At the r2SCAN level, trigonal InGa5AsSb5 (space group P3m1, #156) (uniaxial [0001] strain of +2.4%) shows a volume of 29.2 Å³ per atom.